We ran r²SCAN on hexagonal La$_{2}$NiCuAs$_{2}$ (P$\bar{6}$m2) and found that its elastic stiffness constant C$_{33}$ is 144.9 GPa, its elastic stiffness constant C$_{44}$ is 48.72 GPa, its Poisson's ratio (Voigt–Reuss–Hill average) is 0.278, its polycrystalline longitudinal sound velocity is 4.760 km s⁻¹, its aggregate shear-wave velocity V$_{S}$ is 2.639 km s⁻¹ and its θ$_{D}$^el is 316.8 K.
We ran GGA-PBEsol on tetragonal MgTaAu$_{2}$ (P4/mmm) and found that its elastic stiffness constant C$_{33}$ is 166.9 GPa, its elastic stiffness constant C$_{44}$ is 89.04 GPa, its highest Γ-point phonon frequency of the simulation cell is 248.1 1/cm, its Poisson's ratio (Voigt–Reuss–Hill average) is 0.332, its polycrystalline longitudinal sound velocity is 3.789 km s⁻¹ and its aggregate shear-wave velocity V$_{S}$ is 1.900 km s⁻¹.
We ran GGA-PBEsol on tetragonal Al$_{2}$S$_{2}$Te (I4$_{1}$md) and found that its elastic stiffness constant C$_{33}$ is 52.04 GPa, its elastic stiffness constant C$_{44}$ is 21.84 GPa, its highest Γ-point phonon frequency of the simulation cell is 474.5 1/cm, its median optical transition energy is 5.425 eV, its Poisson's ratio (Voigt–Reuss–Hill average) is 0.210 and its polycrystalline longitudinal sound velocity is 4.084 km s⁻¹.
We ran HSE06 on hexagonal Na$_{2}$NiCuAs$_{2}$ (P$\bar{6}$m2) and found that its elastic stiffness constant C$_{33}$ is 38.91 GPa, its elastic stiffness constant C$_{44}$ is 16.16 GPa, its Poisson's ratio (Voigt–Reuss–Hill average) is 0.325, its polycrystalline longitudinal sound velocity is 4.046 km s⁻¹, its aggregate shear-wave velocity V$_{S}$ is 2.058 km s⁻¹ and its θ$_{D}$^el is 253.2 K.
We ran GGA-PBEsol on hexagonal RbZnP (P6$_{3}$/mmc) and found that its elastic stiffness constant C$_{33}$ is 56.50 GPa, its elastic stiffness constant C$_{44}$ is 17.10 GPa, its Poisson's ratio (Voigt–Reuss–Hill average) is 0.218, its polycrystalline longitudinal sound velocity is 4.399 km s⁻¹, its aggregate shear-wave velocity V$_{S}$ is 2.641 km s⁻¹ and its θ$_{D}$^el is 295.6 K.
We ran rVV10 on Y2H2ClI3 (P3m1) and found that its elastic stiffness constant C$_{33}$ is 36.00 GPa, its elastic stiffness constant C$_{44}$ is 7.51 GPa and its Poisson's ratio (Voigt–Reuss–Hill average) is 0.263.
We ran r²SCAN on hexagonal TiZnGa (P6$_{3}$/mmc) and found that its elastic stiffness constant C$_{33}$ is 206.2 GPa, its elastic stiffness constant C$_{44}$ is 94.76 GPa, its Poisson's ratio (Voigt–Reuss–Hill average) is 0.216, its polycrystalline longitudinal sound velocity is 5.958 km s⁻¹, its aggregate shear-wave velocity V$_{S}$ is 3.585 km s⁻¹ and its θ$_{D}$^el is 478.0 K.
We ran GGA-PBEsol on tetragonal BaSr$_{2}$Mg (P4mm) and found that its elastic stiffness constant C$_{33}$ is 17.08 GPa, its elastic stiffness constant C$_{44}$ is 13.81 GPa, its highest Γ-point phonon frequency of the simulation cell is 163.7 1/cm, its Poisson's ratio (Voigt–Reuss–Hill average) is 0.247, its polycrystalline longitudinal sound velocity is 2.894 km s⁻¹ and its aggregate shear-wave velocity V$_{S}$ is 1.677 km s⁻¹.
We ran GGA-PBEsol on tetragonal YGaSi$_{2}$ (P4/mmm) and found that its elastic stiffness constant C$_{33}$ is 124.6 GPa, its elastic stiffness constant C$_{44}$ is 52.92 GPa, its highest Γ-point phonon frequency of the simulation cell is 291.2 1/cm, its Poisson's ratio (Voigt–Reuss–Hill average) is 0.288, its polycrystalline longitudinal sound velocity is 5.374 km s⁻¹ and its aggregate shear-wave velocity V$_{S}$ is 2.933 km s⁻¹.
When NiPtO4 (P-3m1) (1 + 1 superlattice) is calculated with rVV10, the elastic stiffness constant C$_{33}$ is 54.17 GPa, the elastic stiffness constant C$_{44}$ is 17.43 GPa and the Poisson's ratio (Voigt–Reuss–Hill average) is 0.262.